PbMgO3 (space group R-3); hybrid DFT (HSE06); theoretical band gap E$_{g}$ 2.40 eV
C2 N4 S2 (space group No. 12); rev-vdW-DF2; total magnetic moment per atom 0.00 μB/atom